DFT results

Q: What does DFT-r2SCAN give for a lithium dopant on a palladium site (Li_Pd) (next to 8 Pd and 4 Ta) in monoclinic Pd7Ta in C2/m, monoclinic (1 out of 28) (remark: doubtful)?
A: The substitution energy is 0.29 eV.

Task: estimate the DD-r²SCANH result for Pb substituting for Al in Ca4Al6O13 in I-43m (1 in 12) (remark: doubtful).
Answer: theoretical widest gap near the Fermi level 3.374 eV